[DFT (r2SCAN)] amorphous InGaZnO4 of low density (5.53 g/cm³), Ga atom (bonded to 4 O; 3.97 Å from the defect) at interstitial H (charge -1; as H on metal; nearest metals Zn at 1.7 Å, Zn at 1.7 Å, Ga at 3.3 Å, Zn at 3.5 Å and In at 3.7 Å) (remark: not checked against measurements; a learned potential made the glass; usually not the lowest form at this charge; without the cell's charged background, about 0.2 eV higher per unit of positive charge; with the core hole its sign may differ): Ga 1s XPS binding energy shift (initial-state approximation) referenced to the mean of all Ga sites in the defect-free film = -0.08 eV, initial-state ΔBE(Ga 1s) vs. the same atom without the defect = 0.25 eV